Simulation summary

Formula  Symmetry  System  Method  Result
BeHg$_{4}$S$_{5}$  I$\bar{4}$, tetragonal  -  PET-OMAD-S+D3(BJ) (machine-learned potential)  ΔE$_{f}$ -0.41 eV per atom
SrMoS4  I41/a  -  r2SCAN+D3(BJ)-ATM  V/N 25.8 A^3/atom
In$_{2}$SbTe  P4/mmm, tetragonal  at the lattice parameters of Sc$_{2}$SbTe  PBEsol  DOS near E$_{F}$ (about ±0.2 eV) 0.271 states/eV per atom; Fermi velocity averaged over the Fermi surface 11.51 10⁵ m/s
CsAuCdSe$_{2}$  Cmme, orthorhombic  (001) plane strained biaxially by -1.5%  r2SCAN  softest optical mode frequency at q = 0 (negative if unstable) 36.67 cm-1; average electronic part of the relative permittivity 5.210; directionally averaged long-wavelength refractive index 2.283
ordered ZnCl$_{1.5}$Br$_{0.5}$  Pmm2, orthorhombic  -  rVV10  electron effective mass m* 0.33 m_e
InGaAlP3  Pmm2  -  PBEsol  V/N 21.9 A^3/atom
CaZn$_{2}$GaSi  I4mm, tetragonal  -  TM  ΔE$_{f}$ -0.36 eV per atom
tungsten diphosphide (WP$_{2}$)  C2/m, monoclinic  -  r2SCAN  shortest P nearest-neighbour distance 2.190 Å; distance from P to its farthest first-shell neighbor 2.745 Å